{"formula": "Ge(111), with one H on each top Ge atom", "case": "etch step (*Ge)GeHF2 → *GeF + GeHF(g) (GeHF leaving), 1.25 nm² cell", "xc": "HSE06-D3(BJ)//r2SCAN+rVV10 with a CCSD(T) cluster correction", "remark": "r2SCAN+rVV10 missed its lab check on barriers; the products lie above the transition state; the saddle covers only part of the step", "activation barrier [eV]": 1.63, "overall barrier (largest rise from any state to a later one, desorption included) [eV]": 1.97}
{"formula": "amorphous SiO2 (4.1 OH/nm²)", "case": "etch step (*O)Si(OH)3 + H2O(g) + H2O(g) → *OH + H2O(g) + Si(OH)4(g) (H2O breaking the last Si-O back bond, with a second H2O as the proton's relay; once the site has reacted with 1 H2O), at a site where one Si atom starts bonded to O at 1.61, O at 1.62, O at 1.63, O at 1.64 Å, 1.45 nm² cell", "xc": "ωB97M-V//r2SCAN+rVV10 with a CCSD(T) cluster correction", "remark": "r2SCAN+rVV10 missed its lab check on barriers; a higher saddle may lie on the way; one patch of a glass that a learned potential made; one site of one small amorphous model; the surface is metastable, as it has a lower form", "activation barrier (from the adsorbed state) [eV]": 1.92, "transition-state energy (relative to the separated reactants) [eV]": 0.68, "reverse barrier (from the adsorbed products) [eV]": 1.62, "overall barrier (largest rise from any state to a later one, desorption included) [eV]": 2.03}
{"formula": "slab of Si(110) whose top-layer atoms are each capped with one F", "case": "etch step (*Si)(*SiF)2SiF + NH3(g) → (*Si)(*SiF)2Si(NH2) + HF(g) (NH3 replacing F), 1.25 nm² cell", "xc": "HSE06-D3(BJ)//r2SCAN+rVV10", "remark": "r2SCAN+rVV10 missed its lab check on barriers", "activation barrier (from the adsorbed state) [eV]": 1.00, "transition-state energy (relative to the separated reactants) [eV]": 0.33, "reverse barrier (from an intermediate) [eV]": 0.83, "overall barrier (largest rise from any state to a later one, desorption included) [eV]": 1.03}
{"formula": "clean Cu(100)", "case": "reaction WCl5 → WCl4* + Cl* (dissociative adsorption), 1.01 nm² cell", "xc": "RPBE//r2SCAN+rVV10", "remark": "r2SCAN+rVV10 missed its lab check on barriers", "activation barrier (from the adsorbed state) [eV]": 0.22, "transition-state energy (relative to the separated reactants) [eV]": -0.46, "reverse barrier [eV]": 0.14}